With PBEsol, we obtain for cesium holmium telluride (CsHo2Te3) (R3m, rhombohedral) a shear modulus G of 20 GPa and a tensile modulus of 52 GPa.
With Boltzmann equation in the hybrid HSE06, we obtain for YHSe (P-6m2, hexagonal) (temperature: 300, grain: 20) a mean phonon thermal conductivity at room temperature from Boltzmann transport with the HSE06 hybrid functional of 26.46 W m⁻¹ K⁻¹, a phonon thermal conductivity κph in the direction where it is lowest, from the Boltzmann equation with HSE06 at room temperature of 24.79 W m⁻¹ K⁻¹, a lattice thermal conductivity anisotropy ratio κ_max/κ_min at room temperature (BTE, HSE06) of 1.20, an average phonon linewidth-to-frequency ratio at room temperature from the Boltzmann transport equation with HSE06 of 0.23 %, a proportion of lattice thermal conductivity due to interband phonon tunnelling at room temperature (Boltzmann transport, HSE06) of 0.12 % and a κl,avg (HSE06, T = 300 K, grain size 20 nm) of 7.4 W m⁻¹ K⁻¹.